1. NiPt3 (No. 166), (11-20) surface plane, thickness t = 8.2 Å: r²SCAN DOS near E_F (about ±0.2 eV) 0.900 states/eV per atom, spin polarisation near the Fermi level -21.98 %, largest atomic spin magnetic moment 1.280 μ_B
2. ZrSnS2Se2 (P-3m1): B3LYP calculated max. energy gap near E_F 1.208 eV, calculated HOMO-LUMO energy gap ΔE_HL 1.208 eV
3. In7As5Sb2 (No. 119), neutral point defect Va_In (site 4 of 4), pure-element reservoirs, 28-atom supercell: r²SCAN defect formation enthalpy ΔH_f 3.94 eV
4. Zn4PdSc (No. 216), neutral point defect H_i, 24 atoms/cell: r²SCAN DOS near E_F (about ±0.4 eV) 0.528 states/eV per atom
5. Pt5Cu (P4/mmm): vdW-DF2 DOS near E_F (about ±0.4 eV) 1.324 states/eV per atom
6. Al3Ru4Mo (No. 139), (100) surface plane, thickness t = 4.2 Å: HSE06 work function Φ 4.69 eV
7. CoZr3Ge2 (No. 62), (100) surface plane, thickness t = 10.6 Å: vdW-DF-cx DOS near E_F (about ±0.2 eV) 0.743 states/eV per atom
8. hexagonal TaSi2, (11-20) surface plane, thickness t = 5.6 Å: LDA (remark: doubtful: it includes the strain energy of another functional's geometry) surface energy γ 2.79 J m-2
9. Ga3In3N4As2 (No. 156), neutral point defect Va_In (site 2 of 3), pure-element reservoirs, 36-atom supercell: HSE06 (remark: doubtful: it includes the strain energy of another functional's geometry) defect formation enthalpy ΔH_f 1.00 eV
10. CdI2-type HfTe2: r²SCAN DOS near E_F (about ±0.2 eV) 0.158 states/eV per atom, mean magnitude of the group velocity on the Fermi surface 3.667 10⁵ m/s
11. PtCaP (No. 198): TASK DOS near E_F (about ±0.4 eV) 0.284 states/eV per atom
12. Sn2SiTe3S (Cm): PBEsol formation energy per atom -0.17 eV per atom